At the rev-vdW-DF2 level, $\mathrm{N_{O}}$ (site 2 of 6) in monoclinic WMoO$_{6}$ (space group P2$_{1}$/m, No. 11) (x_N = 8.33%) (remark: doubtful) shows a net spin moment of the cell of 0.143 μB and a largest spin moment on one atom of 0.073 μB.

At the LDA level, $\mathrm{V_{P}}^{0}$ (site 1 of 3) in monoclinic InAlPAs (space group Pm, No. 6) (24-site supercell) (remark: doubtful: the moment doesn't fit the electron count, so bands are partly filled on this k-mesh) shows a net spin moment of the cell of 0.601 μB and a largest spin moment on one atom of 0.127 μB.

According to PBE, $\mathrm{N_{O}}$ (next to 1 Ti) in tetragonal TiV$_{2}$MoO$_{10}$ (space group P4, No. 75) (1 of 20 replaced) has a net spin moment of the cell of 0.999 μB and a largest spin moment on one atom of 0.585 μB.

According to r²SCAN, a neutral Ga-on-As antisite in GaAlPAs (space group Pmm2) (32-atom cell) (remark: doubtful) has a net spin moment of the cell of 0.222 μB and a largest spin moment on one atom of 0.049 μB.

According to PBE, $\mathrm{V_{Ga}}^{0}$ (site 2 of 6) in trigonal Ga$_{3}$As$_{2}$Sb (space group P3m1, No. 156) (36-site supercell) (remark: doubtful: the moment doesn't fit the electron count, so bands are partly filled on this k-mesh) has a net spin moment of the cell of 0.778 μB and a largest spin moment on one atom of 0.058 μB.

According to HSE06, $\mathrm{Ge_{Al}}$ (3-fold site) in rhombohedral Al$_{2}$CS (space group R3m, No. 160) (x_Ge = 7.14%) (remark: doubtful) has a net spin moment of the cell of 0.250 μB and a largest spin moment on one atom of 0.050 μB.

According to HSEsol, $\mathrm{P_{Si}}$ in trigonal Ge$_{7}$Si (space group P3m1, No. 156) (1 of 4 replaced) (remark: doubtful) has a net spin moment of the cell of 0.000 μB and a largest spin moment on one atom of 0.000 μB.

According to HSE06, $\mathrm{V_{Mg}}^{0}$ in wurtzite magnesium telluride (36-site supercell) (remark: doubtful) has a net spin moment of the cell of 2 μB.

According to PBEsol, $\mathrm{Bi_{Ge}}$ (site 2 of 2) in monoclinic Ge$_{3}$SiO$_{8}$ (space group C2, No. 5) (x_Bi = 8.33%) has a net spin moment of the cell of 1 μB and a largest spin moment on one atom of 0.212 μB.

At the HSE06 level, $\mathrm{N_{O}}$ (site 3 of 3) in orthorhombic Sn$_{3}$GeO$_{8}$ (space group Immm, No. 71) (1 of 16 replaced) (remark: doubtful) shows a net spin moment of the cell of 1 μB.

At the HSE06 level, $\mathrm{V_{Sn}}^{0}$ (site 1 of 4) in trigonal Sn$_{2}$SiGe$_{3}$ (space group P3m1, No. 156) (36-site supercell) (remark: doubtful) shows a net spin moment of the cell of 0.014 μB.

According to PBE, $\mathrm{Ta_{Ti}}$ in tetragonal SrPbTi$_{2}$O$_{6}$ (space group P4mm, No. 99) (x_Ta = 12.5%) (remark: doubtful) has a net spin moment of the cell of 0.097 μB and a largest spin moment on one atom of 0.016 μB.

According to PBE+D3(BJ), $\mathrm{Mn_{Bi}}$ (site 3 of 3) in monoclinic Bi$_{3}$SbSe$_{2}$Te$_{4}$ (space group Cm, No. 8) (1 of 9 replaced) (remark: doubtful) has a net spin moment of the cell of 3.993 μB.

According to r²SCAN, $\mathrm{Ga_{Ge}}$ (site 1 of 2) in monoclinic HfZrGe$_{2}$O$_{8}$ (space group C2, No. 5) (1 of 4 replaced) has a net spin moment of the cell of 1 μB and a largest spin moment on one atom of 0.112 μB.

At the PBEsol level, $\mathrm{V_{N}}^{0}$ (site 2 of 2) in β-trisilicon tetranitride (space group P6$_{3}$/m, No. 176) (28-site supercell) (remark: doubtful) shows a net spin moment of the cell of 0.277 μB and a largest spin moment on one atom of 0.040 μB.

According to LDA, a neutral Na-on-Nb antisite (site 2 of 2) in NaLiNb2O6 (space group R3) (40-atom cell) has a net spin moment of the cell of 4 μB and a largest spin moment on one atom of 0.600 μB.

At the PBE level, $\mathrm{C_{N}}$ (site 2 of 8) in monoclinic TiGe$_{3}$Si$_{2}$N$_{8}$ (space group Pm, No. 6) (1 of 24 replaced) shows a net spin moment of the cell of 1 μB and a largest spin moment on one atom of 0.614 μB.

At the PBEsol level, Ga substituting for Si (site 4 of 4) in SiO2 (space group P1) (1 in 8) (remark: doubtful) shows a net spin moment of the cell of 0.050 μB and a largest spin moment on one atom of 0.135 μB.

According to r2SCAN+rVV10, $\mathrm{Pb_{Bi}}$ (site 3 of 4) in monoclinic Bi$_{4}$I$_{3}$Br (space group Cm, No. 8) (1 of 12 replaced) (remark: doubtful) has a net spin moment of the cell of 0.500 μB and a largest spin moment on one atom of 0.187 μB.

According to PBEsol+D3, $\mathrm{Sb_{Se}}$ (4-fold site) in tetragonal K$_{4}$SrSe$_{2}$F$_{2}$ (space group P4/mmm, No. 123) (x_Sb = 12.5%) (remark: doubtful: it relaxed to a cell whose proportions differ from the given one's by over 8%) has a net spin moment of the cell of 1 μB and a largest spin moment on one atom of 0.668 μB.

At the PBEsol level, $\mathrm{Ga_{Si}}$ (site 1 of 2) in monoclinic SnGe$_{2}$Si$_{3}$N$_{8}$ (space group C2, No. 5) (1 of 6 replaced) shows a net spin moment of the cell of 0.998 μB and a largest spin moment on one atom of 0.144 μB.

According to PBEsol+U, $\mathrm{Bi_{Hf}}$ in orthorhombic HfZrTi$_{2}$O$_{8}$ (space group Cmm2, No. 35) (1 of 4 replaced) has a net spin moment of the cell of 0.998 μB and a largest spin moment on one atom of 0.174 μB.

According to RPBE, $\mathrm{P_{C}}$ (site 1 of 2) in graphite (carbon) (space group P6$_{3}$/mmc, No. 194) (1 of 36 replaced) (remark: doubtful: the moment doesn't fit the electron count, so bands are partly filled on this k-mesh) has a net spin moment of the cell of 0.656 μB and a largest spin moment on one atom of 0.068 μB.

According to r2SCANh, $\mathrm{Sb_{Sn}}$ in orthorhombic HfSnO$_{4}$ (space group Cmmm, No. 65) (+3% (001) epitaxial strain ({001} in tetragonal indexing), dopant fraction 1/4) (remark: doubtful) has a net spin moment of the cell of 0.000 μB and a largest spin moment on one atom of 0.000 μB.